compound & case & method & remark & result \\
\hline
bare β-Ga2O3(010) & F atom (bonded to 2 Ga of the surface) of reacted SiF4 (split into F3Si (on Ga and O) and F (on Ga)), coverage 0.73 per nm² & r2SCAN on r2SCAN+rVV10 geometries & the surface is metastable, as it has a lower form; other products may be lower & Bader charge on F in the ground state -0.73 e; final-state partial charge on F from Bader analysis, including the charge of the core hole 0.00 e; increase in the adsorbate's Bader electron population with the core hole (an overestimate of the charge transfer) 0.25 \\
HfO$_{2}$ (amorphous, 6.7 surface F per nm²) & F atom (bonded to B, and to Hf of the surface; one of 2 alike) of intact adsorbed BF3, surface coverage 0.84 nm⁻² & r2SCAN on r2SCAN+rVV10 geometries & one small patch, and a learned potential made the glass; the surface is metastable, as it has a lower form & Bader charge on F in the ground state -0.83 e; final-state partial charge on F from Bader analysis, including the charge of the core hole -0.03 e; increase in the adsorbate's Bader electron population with the core hole (an overestimate of the charge transfer) 0.16; max–min spread in initial-state F 1s chemical shifts among like atoms 0.19 eV \\